{"formula": "Cs₂CaEuSb₂", "sg": "P4̄m2", "xc": "r²SCAN+rVV10 shifted to the HSE06 gap", "refractive index at long wavelengths": 2.31, "electronic permittivity": 5.33, "refractive index at 589 nm": 2.71, "birefringence at long wavelengths": 0.009, "birefringence at 589 nm": 0.051, "onset of direct absorption at 1 per μm [eV]": 2.10}
{"formula": "Rb₄CuZn₃F₁₂", "sg": "I4/mmm", "xc": "r²SCAN shifted to the HSE06 gap", "refractive index at long wavelengths": 1.50, "electronic permittivity": 2.25, "refractive index at 589 nm": 1.51, "birefringence at long wavelengths": 0.012, "birefringence at 589 nm": 0.013, "Abbe number": 84}
{"formula": "ThHfFe₂H₆", "sg": "R3̄m", "xc": "r²SCAN shifted to the HSE06 gap", "refractive index at long wavelengths": 3.84, "electronic permittivity": 14.7, "refractive index at 589 nm": 4.79, "birefringence at long wavelengths": 0.183, "birefringence at 589 nm": 0.058, "onset of direct absorption at 1 per μm [eV]": 1.42}
{"formula": "C₁₂H₃₂O₂₂Yb₂", "sg": "P1̄", "xc": "r²SCAN+rVV10 shifted to the HSE06 gap", "refractive index at long wavelengths": 1.51, "electronic permittivity": 2.29, "refractive index at 589 nm": 1.52, "birefringence at long wavelengths": 0.032, "birefringence at 589 nm": 0.033, "Abbe number": 90}
{"formula": "LiTlTc₂O₈", "sg": "C2/m", "xc": "r²SCAN shifted to the HSE06 gap", "refractive index at long wavelengths": 2.04, "electronic permittivity": 4.18, "refractive index at 589 nm": 2.13, "birefringence at long wavelengths": 0.063, "birefringence at 589 nm": 0.079, "Abbe number": 17}
{"formula": "BaCdGaF₇", "sg": "C2/c", "xc": "r²SCAN shifted to the HSE06 gap", "refractive index at long wavelengths": 1.52, "electronic permittivity": 2.32, "refractive index at 589 nm": 1.53, "birefringence at long wavelengths": 0.001, "birefringence at 589 nm": 0.001, "Abbe number": 89}
{"formula": "Rb₂BeCl₄", "sg": "P2₁/m", "xc": "r²SCAN+rVV10 shifted to the HSE06 gap", "refractive index at long wavelengths": 1.62, "electronic permittivity": 2.63, "refractive index at 589 nm": 1.64, "birefringence at long wavelengths": 0.005, "birefringence at 589 nm": 0.006, "Abbe number": 56}
{"formula": "KAg₂Be₂F₇", "sg": "R32", "xc": "r²SCAN shifted to the HSE06 gap", "refractive index at long wavelengths": 1.50, "electronic permittivity": 2.26, "refractive index at 589 nm": 1.52, "birefringence at long wavelengths": 0.023, "birefringence at 589 nm": 0.025, "Abbe number": 52}